Computed values

Crystal  Space group  System  Method  Remark  Result
monoclinic Ti$_{4}$B$_{3}$C  Cm  -  BLYP  -  density of states N(E) averaged over approximately E$_{F}$ ± 0.4 eV 0.524 states/eV per atom
Pt7Ag  Fm-3m  -  PET-OMat-S (machine-learned potential)  without LO-TO splitting  highest-frequency Γ mode without LO–TO splitting 205 1/cm
hexagonal scandium copper silicide Sc$_{3}$Cu$_{4}$Si$_{2}$  P-62m  at the lattice parameters of Sc$_{3}$Zn$_{4}$Si$_{2}$  PBEsol  -  intrinsic resistivity at 300 K 27.3 μΩ cm
rhombohedral ordered Cd$_{0.75}$Zn$_{0.25}$S$_{0.75}$Se$_{0.25}$  R3m  -  PBEsol  -  K$_{0}$ 62 GPa
InGaAl2N4  R3m  -3.6% biaxial strain in the (0001) plane, other dimensions held  HSE06  -  calculated direct band gap 2.152 eV
AuAsS2  Cm  -  LDA  -  density of states N(E) averaged over approximately E$_{F}$ ± 0.2 eV 0.109 states/eV per atom
tetragonal CuGa$_{3}$As$_{2}$Te$_{2}$  P-4m2  -  PET-OMat-S (machine-learned potential)  -  elastic constant C$_{44}$ 39.89 GPa; isotropic Poisson ratio (VRH) 0.262; polycrystalline longitudinal sound velocity 4.125 km s⁻¹; transverse wave speed c$_{T}$ in a polycrystalline solid 2.344 km s⁻¹; Θ$_{D}$ (elastic) 262.1 K
orthorhombic strontium aluminum silicide SrAlSi  Cmcm  at the lattice parameters of CaAlSi  r2SCAN  -  intrinsic resistivity at 300 K 27.7 μΩ cm